According to BEEF-vdW, the point defect Al_Pt (next to 11 Pt and 1 Rh) in tetragonal Pt8Rh (I4/mmm, No. 139) (1 out of 24) has a density of states within about 0.4 eV of the Fermi level of 1.462 states/eV per atom.
According to r²SCAN, the point defect Nb_Hf (13-fold site) in hexagonal CoHf6Zn2 (P-62m, No. 189) (5.56% Nb substitution) has a density of states within about 0.4 eV of the Fermi level of 1.047 states/eV per atom.